r2SCAN predicts that the Al1 Ga1 In2 Te4(100) surface (I-42m, tetragonal) (slab thickness = 8.3 Å) has a surface energy σ of 0.2 J m-2.
HSE06 predicts that Al substituting for Pd in Pd2B (Pnnm) (1 in 16) has a density of states within about 0.4 eV of the Fermi energy of 0.189 states/eV per atom.
EAM (force field) predicts that Au2Cu (P-62m) has a V/N of 15 Å3/atom.
LDA gives the point defect Ge_Ga (next to 1 As and 3 Sb) in As3 Ga3 In1 Sb1 (P3m1, trigonal) (1-in-12 replacement) (remark: doubtful: it includes the strain energy of another functional's geometry) a substitutional energy of 0.9 eV.
PBEsol+D3(BJ) predicts that Bi1 S12 Sb7 (Pm, monoclinic) (remark: doubtful: it includes the strain energy of another functional's geometry) has a formation enthalpy of -0.4 eV atom⁻¹.
HSE06 gives F6 Na1 Rh1 Sr1 (P312, trigonal) a formation enthalpy of -2.9 eV atom⁻¹.
PBEsol predicts that a neutral Ca vacancy in CaMg6La (P-6m2) (48-atom cell) has a density of states within about 0.4 eV of the Fermi energy of 0.748 states/eV per atom.
HSE06 predicts that the (010) surface of Y6C2N (C2/m) (5.3 Å film) has a workfunction of 3.0 eV.